Computed values

- ZrO2:Zn (Pca2₁, 9.38% cation-site substitution, 4.69% of O sites vacant for charge balance), σ = 0, single SQS configuration, Zr29Zn3O61: hybrid DFT (HSE06) (remark: not checked against measurements) mean optical dielectric constant 4.54
- monoclinic (P21/c) ZrO2 with S on 3.12% of the anion sites, Zr32O62S2 supercell, zero stress: hybrid DFT (HSE06) (remark: not checked against measurements) mean optical dielectric constant 4.75
- Al,V-codoped polar orthorhombic ZrO2 (Pca2₁) with 9.38% Al and 9.38% V on the cation sites, σ = 0, single SQS configuration, Zr26Al3V3O64: r2SCAN+rVV10 (remark: not checked against measurements; the polar phase is strongly distorted) mean optical dielectric constant 5.18
- P42/nmc tetragonal ZrO2 containing 6.25% silicon on the metal sites, ε_xx = ε_yy = +2% referred to the polar phase's (111) plane, this phase's own lowest-energy orientation, one SQS realization, Zr30Si2O64: DFT (LDA) (remark: not checked against measurements; the tetragonal cell is distorted, and is tetragonal only on average) mean optical dielectric constant 5.36